Calculated properties

* monoclinic TcV8Sc7O32 (C2, No. 5): r²SCAN E_form -3.0 eV atom⁻¹
* orthorhombic Ni2Mg5La (Immm, No. 71): r²SCAN E_form -0.1 eV atom⁻¹
* tetragonal W8Ba7KO32 (I-4, No. 82): r²SCAN E_form -2.8 eV atom⁻¹
* orthorhombic strontium digermanide (Pnma, No. 62): r²SCAN E_form -0.6 eV atom⁻¹
* monoclinic OsNiSb4 (C2/m, No. 12): r2SCAN+rVV10 E_form -0.1 eV atom⁻¹
* monoclinic Sn3HfO8 (P2, No. 3): r²SCAN E_form -2.3 eV atom⁻¹
* GeSi7O16 (Immm): r²SCAN E_form -2.7 eV atom⁻¹
* rhombohedral Bi2SrTe4 (R-3m, No. 166): r²SCAN E_form -0.7 eV atom⁻¹